DFT results

the 180° domain wall on (10-10) in wurtzite GaN (the zigzag inversion boundary IDB*, at -1% biaxial strain across the polar axis) was studied in r2SCAN+rVV10 (remark: not checked against measurements), where its σDW equals 363 mJ/m², its domain-wall migration barrier per unit area equals 604.3 mJ/m², its electric field at which the barrier to whole-wall motion vanishes at 0 K equals 30 MV/cm and its difference in polarization between the domains on either side of the wall equals 276.6 μC/cm².
Na interstitial at the (111) coherent twin boundary in SiC [No. 216] (ortho-twin, in the +1 charge state) was studied in r2SCAN, where its net atomic charge of Na from Bader analysis, lowest-energy site in the fault equals 0.75 e, its distance between sodium and its closest atom at the energetically most favorable site in the fault equals 2.088 Å, its Bader charge on Na in the bulk-like region far from the fault equals 0.73 e and its nearest-neighbor distance of Na far from the fault equals 1.988 Å.